formula  space group  case  theory  remark  E_vac − E_CBM [eV]
GeSb2Se4  R3m  sheet, 1 layer  HSE06  doubtful  4.67